{"formula": "F⁻ production by DEA to gas-phase CF3CHF with C2HF3 as the neutral fragment", "case": "parent molecule: 1,2,2,2-tetrafluoroethyl radical", "xc": "ωB97M-V//ωB97X-D3(BJ)", "remark": "not checked against measurements", "thermochemical threshold energy at 0 K [eV]": -0.44}
{"formula": "Al5Mo", "sg": "R-3c", "case": "interstitial O", "xc": "r2SCAN + defect scattering theory", "remark": "not checked against measurements", "residual resistivity in the dilute limit (averaged over directions) [μΩ cm per at.%]": 21.8, "residual resistivity in the dilute limit (along a) [μΩ cm per at.%]": 26.7, "residual resistivity in the dilute limit (along c) [μΩ cm per at.%]": 11.9}
{"formula": "(2×1)-reconstructed Si(100) carrying one H on every dimer atom", "case": "etch step (*Si)SiF3 + HCl(g) → *SiH + SiClF3(g) (HCl breaking the last Si-Si back bond; once the site has reacted with 2 HF), surface unit cell of 1.18 nm²", "xc": "transition-state theory on HSE06-D3(BJ)//r2SCAN+rVV10", "remark": "r2SCAN+rVV10 missed its lab check on barriers; a lower path may exist; other bonds change too", "log10 of the rate of crossing the barrier in s⁻¹ (from the gas at 1 Torr, per free site, 25 °C)": -25.6, "log10 of the rate of crossing the barrier in s⁻¹ (from the gas at 1 Torr, per free site, 250 °C)": -13.6, "log10 of the rate of crossing the barrier in s⁻¹ (from the gas at 1 Torr, per free site, 600 °C)": -7.0, "log10 of the rate constant of crossing the barrier in s⁻¹ (from the adsorbed state, 25 °C)": -19.6, "log10 of the rate constant of crossing the barrier in s⁻¹ (from the adsorbed state, 250 °C)": -6.4}
{"formula": "a-InGaZnO (In:Ga:Zn = 4:1:1)", "case": "In atom (bonded to 6 O; 2.84 Å from the defect) at interstitial H (charge -1; as a hydroxyl; nearest metals Zn at 2.5 Å, In at 2.8 Å, In at 2.8 Å, Ga at 3.0 Å and Ga at 3.1 Å)", "xc": "LAK on r2SCAN geometries", "remark": "such values missed their lab check, which had only other elements; a learned potential made the glass; it may ionize in a larger cell; metals trap two of the electrons, and in HSE06 such forms are almost never as stable as charge +1", "quadrupole coupling C_Q of ¹¹⁵In [MHz]": 275}
{"formula": "a-SiO2 with a surface OH coverage of 4.1 per nm²", "case": "reaction [C4H12NSi]* + Ru(acac)2(CO)2 → [C4H12NSi]Ru(acac)2(CO)* + CO (Ru(acac)2(CO)2 = bis(acetylacetonato)dicarbonylruthenium) at a full inhibitor layer of bis(dimethylamino)dimethylsilane (bound by SiMe2(NMe2)2 + H* → SiC4H12N* + C2H7N; 2.1 per nm²), 1.45 nm² surface unit cell", "xc": "r2SCAN+rVV10", "remark": "not checked against measurements; one patch of a glass that a learned potential made; the slab has a lower form", "transition-state energy (relative to the separated reactants) [eV]": 1.47, "activation barrier (from the adsorbed state) [eV]": 2.27, "reaction energy (from the separated reactants to the adsorbed products) [eV]": 0.21, "reaction energy (from the separated reactants to the separated products) [eV]": 0.41}
{"formula": "unsupported (001) thin film of I41/amd anatase TiO2 with a thickness of 6 metal-atom layers", "case": "2×2 slab, coverage of 8 H2O per 57 Å² on each face", "xc": "r2SCAN+rVV10", "remark": "not checked against measurements", "mean bond length of OH bound to 2 cations (at the surface) [Å]": 2.05, "mean Bader charge of OH bound to 2 cations (at the surface) [e]": -0.65, "mean Bader charge of H2O bound to no cations (at the surface) [e]": 0.01, "mean bond length of H2O bound to 1 cation (at the surface) [Å]": 2.12, "mean Bader charge of H2O bound to 1 cation (at the surface) [e]": 0.01}
{"formula": "Ir(EtCp) adsorbed on Si-terminated IrSi(011) (axes b < a < c)", "xc": "optB88-vdW//rev-vdW-DF2", "remark": "the same calculation in rev-vdW-DF2 missed its lab check", "formation energy (against Ir(s), CH4(g) and H2(g)) [eV]": 5.71}
{"formula": "β-gallium oxide", "sg": "#12", "case": "N-for-O substitution paired with a N-for-O substitution, charge +1, spin 1/2, on the O site with 3 Ga at a mean 1.87 Å and the O site with 3 Ga at a mean 1.87 Å, about C2h symmetry, nucleus: Ga with 6 O at 1.93 to 2.08 Å, 3.74 Å from the atom with the most spin, mean of 4 alike", "xc": "r2SCAN on HSE06 geometries", "remark": "this charge is never the stable one; the isotropic part lacks core polarization; in a test radical the isotropic part was over 25% off the all-electron value", "isotropic ⁶⁹Ga hyperfine coupling a [MHz]": -5.18, "axial ⁶⁹Ga hyperfine coupling b (A∥ = a + 2b) [MHz]": 0.41}
{"formula": "wurtzite AlN with 8.33% of the anions replaced by As", "case": "Al48N44As4 periodic cell, no epitaxial constraint, relaxed lattice", "xc": "r²SCAN", "remark": "the same calculation in HSE06 missed its lab check", "computed band gap (counting any defect levels) [eV]": 3.7}
{"formula": "Mo(110) (clean surface)", "case": "Si atom (in SiH3; bonded to 3 H, and to 3 Mo of the surface) of the adsorbed product of the step SiH4 → SiH3* + H*, surface concentration Γ = 0.89 nm⁻²", "xc": "PBEsol ΔSCF on r2SCAN+rVV10 geometries", "remark": "not checked against measurements; the product may have lower forms", "core-level Si 2p3/2 binding-energy shift (relative to Si bonded to 4 H in gaseous SiH4, after adding the adsorbate-free surface's work function) [eV]": -2.58}
{"formula": "clean Si0.5Ge0.5(001)-(2×1) strained to Si (−2.0%)", "case": "reaction SiH4(g) → SiH3* + H* (dissociative adsorption) at the two atoms of one dimer (bare Si and bare Si), surface cell area 2.36 nm²", "xc": "rev-vdW-DF2//r2SCAN+rVV10", "remark": "not checked against measurements; one random arrangement of the alloy", "adsorption energy before reaction (negative if bound) [eV]": -0.43, "reaction energy (from the separated reactants to the product) [eV]": -1.90}
{"formula": "reactant adduct of the vapor-phase abstraction step ZnCl2 + SiH3 → ZnCl + SiH3Cl", "case": "S = 1/2", "xc": "r2SCAN-D4//ωB97X-D3(BJ)", "remark": "not checked against measurements", "enthalpy at 298 K relative to the separated reactants [kJ/mol]": -39.5}
{"formula": "outward diffusion of O at the Rh(111) surface", "case": "the most weakly bound atom of an adsorbed layer of 10.6 O atoms/nm² (6 per cell), with the others left on the surface, from its most stable site up to 2.15 Å deep to that on the surface", "xc": "rev-vdW-DF2 + harmonic transition-state theory", "remark": "not checked against measurements; the saddle leads to a state with a displaced host atom", "log10 of the rate constant in s⁻¹ (200 °C)": 8.5, "log10 of the rate constant in s⁻¹ (300 °C)": 9.3, "log10 of the rate constant in s⁻¹ (400 °C)": 9.9}
{"formula": "polar orthorhombic (Pca21) HfO2 with La on 6.25% of the cation sites and Mo on 3.12% of the cation sites", "case": "stress-free, one quasi-random Hf29La2MoO64 cell, uniform polarization reversal with oxygen crossing the cation planes, through Pbcm", "xc": "r2SCAN+rVV10", "mean travel of the anions relative to the cations [Å]": 0.705, "effective charge of an anion over its travel [e]": -2.04}
{"formula": "Co(0001) (clean)", "case": "band of the antisymmetric deformation of CH3 bonded to C (2 modes per cell) at the reacting site after the step EtSH → SEt* + H* (EtSH dissociates at a bond to H), 0.8 nm² supercell", "xc": "GGA-PBEsol", "remark": "not checked against measurements; the product may have lower forms", "infrared intensity (per cell, field normal to the surface) [km/mol]": 2.8}
{"formula": "amorphous Ga-Zn mixed oxide with a molar Ga-to-Zn ratio of 2:1", "case": "Ga atom (neighbours O at 1.82, 1.83, 1.90 and 1.93 Å; nearest metal Ga at 3.01 Å; 3.19 Å from the defect) at interstitial H (charge 0; as H on metal; nearest metals Zn at 1.7 Å, Zn at 2.8 Å, Ga at 3.2 Å, Ga at 3.3 Å and Ga at 3.4 Å)", "xc": "LAK on r2SCAN geometries", "remark": "a learned potential made the glass; the isotropic part lacks core polarization; this form is never the stable one in HSE06", "isotropic ⁶⁹Ga hyperfine coupling [MHz]": -6.8, "principal ⁶⁹Ga hyperfine value (smallest in size) [MHz]": -6.5, "principal ⁶⁹Ga hyperfine value (middle in size) [MHz]": -6.8, "principal ⁶⁹Ga hyperfine value (largest in size) [MHz]": -7.2}
{"formula": "clean W(110) surface versus an a-Al2O3 surface with 7.2 OH groups per nm²", "case": "initial uptake of WOCl4 with no inhibitor, p_precursor = 10 Pa", "xc": "transition-state theory on optB88-vdW//r2SCAN+rVV10 (no better than guessing on published processes)", "remark": "r2SCAN+rVV10 missed its lab check on sticking probabilities; first steps on ideal surfaces, not a film's selectivity; one patch of a glass that a learned potential made; the slab has a lower form; this approach missed its lab check on selectivity; uptake on Al2O3 may be too high; uptake on W(110) may be too high", "log10 of the uptake rate on W(110) over that on Al2O3 (250 °C)": 0.0, "log10 of the uptake rate on W(110) over that on Al2O3 (400 °C)": 0.0, "log10 of the uptake rate on W(110) over that on Al2O3 (550 °C)": 0.0}
{"formula": "aluminum", "sg": "#225", "case": "Ru replacing Al at the coherent twin interface with (111) twin plane", "xc": "RPBE on rescaled r2SCAN geometries (VASP)", "remark": "not checked against measurements; the reference site may not be converged", "segregation energy (on the site nearest the fault plane, negative if bound) [eV]": 0.022, "segregation energy (on the lowest site near the fault, negative if bound) [eV]": -0.013}
{"formula": "NbRh", "sg": "P2/m", "case": "r2SCAN structure, axes b < a < c", "xc": "LAK + Boltzmann transport with a constant relaxation time", "remark": "the same calculation in r2SCAN missed its lab check on Hall coefficients for a constant mean free path; the lattice has imaginary phonons at 295 K in one or more functionals", "ordinary weak-field Hall coefficient at 295 K (negative if electron-like) (averaged over directions) [×10⁻¹⁰ m³/C]": 1.27}
{"formula": "amorphous In-Ga oxide (In:Ga = 1:1)", "case": "O atom (neighbours Ga at 1.84 Å (which has 4 O), Ga at 1.85 Å (4 O), In at 2.39 Å (4 O); 3.16 Å from the defect) at an O vacancy holding one H (charge -1; as H on metal; the missing O was bonded to 3 In; nearest metals In at 1.6 Å, In at 2.1 Å, Ga at 3.1 Å, In at 3.5 Å and In at 3.6 Å)", "xc": "HSE06 on r2SCAN geometries", "remark": "such values missed their lab check; a learned potential made the glass; it may ionize in a larger cell; metals trap two of the electrons, and in HSE06 such forms are almost never as stable as charge +1", "quadrupole coupling C_Q of ¹⁷O [MHz]": 5.29, "field-gradient asymmetry η": 0.30}
{"formula": "C", "sg": "Fd-3m", "case": "Ni on C's site, in its lowest form at each charge", "xc": "HSE", "remark": "the spin is unsure", "lowest principal value of the elastic dipole (positive if it expands the crystal) (charge 0) [eV]": 14.2, "middle principal value of the elastic dipole (positive if it expands the crystal) (charge 0) [eV]": 28.3, "highest principal value of the elastic dipole (positive if it expands the crystal) (charge 0) [eV]": 28.3}
{"formula": "CH3C(O)CHCC* → CH2C(O)CHCC* + H* on the Si-terminated CoSi2(111) surface", "xc": "harmonic transition-state theory on r2SCAN+rVV10//rev-vdW-DF2", "remark": "the same calculation in rev-vdW-DF2 missed its lab check on barriers; the surface itself rearranges", "log10 of the forward rate constant in s⁻¹ (200 °C)": 0.7, "log10 of the forward rate constant in s⁻¹ (300 °C)": 2.8, "log10 of the forward rate constant in s⁻¹ (400 °C)": 4.2}
{"formula": "gaseous Al(MeCp)", "case": "name: (methylcyclopentadienyl)aluminium", "xc": "CCSD(T)//ωB97X-D3(BJ)", "remark": "not checked against measurements", "vertical ionization energy [eV]": 7.84, "adiabatic ionization energy [eV]": 7.51}
{"formula": "hydrogen–vacancy complex (one H in V_O) in amorphous InGaZnO4 quenched at a rate of 3 K ps⁻¹", "case": "H attached to Zn (1.66 Å) and a second Zn (1.69 Å), 2.65 Å from the closest O, charge state q = +1", "xc": "r²SCAN", "remark": "a learned potential made the glass; this method's wavenumbers just missed their lab check", "highest harmonic wavenumber of H [cm-1]": 1494, "Bader charge of H [e]": -0.42}
{"formula": "perovskite phase of SrZrO3", "case": "(110) film, -2% biaxial epitaxial strain, Pnma", "xc": "GGA-PBEsol", "remark": "not checked against measurements", "lowest zone-center optical phonon (20-atom cell, no LO-TO splitting) [cm-1]": 97, "highest zone-center optical phonon (20-atom cell, no LO-TO splitting) [cm-1]": 793}
{"formula": "Ta adatom on the Si-terminated (211) surface of CuAl2-type Ta2Si", "case": "lowest-energy surface reconstruction found within the (1×1) cell", "xc": "r²SCAN", "remark": "this method missed its lab check on pure metals' adatoms; may include the magnetism of the slab's underside; uses lower magnetic states in which it wasn't relaxed; this form of the face wouldn't be stable in equilibrium", "migration barrier (along [-111]) [eV]": 1.46, "activation energy of diffusion, formation plus migration (along [-111], stoichiometric crystal at 300 °C) [eV]": 2.22, "migration barrier counted from the lowest metastable state on its path (along [-111]) [eV]": 1.17}
{"formula": "an intermediate of the gas-phase ligand exchange ZrF4 + BH3 → ZrHF3 + BH2F", "case": "singlet, with both the old and the new bonds", "xc": "PBE0-D3(BJ)//ωB97X-D3(BJ)", "remark": "not checked against measurements", "enthalpy at 298 K relative to the separated reactants [kJ/mol]": -70.9}
{"formula": "OH-terminated m-HfO2(-111) (terminal OH: 2.3 nm⁻², bridging OH: 2.3 nm⁻²)", "case": "intact adsorbed NH3, surface concentration Γ = 0.76 nm⁻²", "xc": "r2SCAN on r2SCAN+rVV10 geometries", "shift of the vacuum level by the adsorbate (relative to the adsorbate-free surface) [eV]": -0.47}
{"formula": "an isolated pair of neutral Si and Mo atoms", "case": "lowest electronic state found, positive if the Mo end is positive", "xc": "scalar-relativistic r2SCAN", "dipole moment (0.2 Å apart) [D]": -0.05, "dipole moment (0.25 Å apart) [D]": -0.91, "dipole moment (0.3 Å apart) [D]": -1.58, "dipole moment (0.35 Å apart) [D]": -2.00, "dipole moment (0.4 Å apart) [D]": -5.44, "dipole moment (0.45 Å apart) [D]": 3.29}
{"formula": "missing O atom with S added, near the boundary of amorphous SiO2 on amorphous InGaZnO4", "case": "1.3 Å into the a-InGaZnO4 from interface 1", "xc": "HISS", "remark": "one site in one model; includes a wider rearrangement of the stack; the same calculation in HSE06 missed its lab check", "transition level above valence band of amorphous InGaZnO4 (+4/+2) [eV]": 2.10, "transition level above valence band of amorphous InGaZnO4 (+2/0) [eV]": 2.20}
{"formula": "monoclinic zirconia", "sg": "#14", "case": "F-for-O substitution paired with an O vacancy, energetically preferred configuration in each charge state", "xc": "HSE", "remark": "the supercell may bias an open shell's anisotropy; not checked against measurements", "change in formation energy at a hydrostatic volume change of -1.5% (charge 0) [meV]": 3, "change in formation energy at a hydrostatic volume change of +1.5% (charge 0) [meV]": -10, "change in formation energy at -2% biaxial strain in the (001) plane (charge 0) [meV]": 22, "change in formation energy at +2% biaxial strain in the (001) plane (charge 0) [meV]": -102, "change in formation energy at -1% strain under uniaxial stress along [100] (charge 0) [meV]": 1, "change in formation energy at +1% strain under uniaxial stress along [100] (charge 0) [meV]": -8}
{"formula": "gaseous MoCl4(OH)", "case": "name: tetrachloro(hydroxo)molybdenum", "xc": "ωB97M-V//ωB97X-D3(BJ)", "remark": "not checked against measurements; far from the other functionals", "vertical ionization energy [eV]": 9.53}